Computed values

Cs2ZnFe(CN)6 in #225 by DFT (r2SCAN) -> mean electron effective mass 3.50 m_e
Ba2Sc2O5 in Pnma by DFT (r2SCAN) -> mean electron effective mass 0.74 m_e
MgZn6Mn12O24 in #1 by r²SCAN+U -> mean electron effective mass 4.30 m_e
In2SnBr6 in #146 by r²SCAN+rVV10 -> mean electron effective mass 0.76 m_e
ZrS2 in Fd-3m by DFT (r2SCAN) -> mean electron effective mass 0.38 m_e
TiSn3O8 in #71 by DFT (r2SCAN) -> mean electron effective mass 1.40 m_e
K2NaGaO3 in Cmme by DFT (r2SCAN) -> mean electron effective mass 0.39 m_e
Hg3H2As2O8 in #15 by r²SCAN+rVV10 -> mean electron effective mass 0.71 m_e
NaTl2PS4 in #121 by r²SCAN+rVV10 -> mean electron effective mass 0.66 m_e
Mg3CdTe4 in P-4m2 by r²SCAN+rVV10 -> mean electron effective mass 0.19 m_e
V6O7F5 in #1 by r²SCAN+U -> mean electron effective mass 2.10 m_e
AgBi3O6 in #14 by DFT (r2SCAN) -> mean electron effective mass 1.10 m_e
C10H20N2O8 in Pc by r²SCAN+rVV10 -> mean electron effective mass 8.80 m_e
C8H8Cl2N4 in #2 by r²SCAN+rVV10 -> mean electron effective mass 4.00 m_e
Ra3MnTa2O9 in P-3m1 by r²SCAN+U -> mean electron effective mass 1.20 m_e
KYVCl6 in P-31c by r²SCAN+U+rVV10 -> mean electron effective mass 5.70 m_e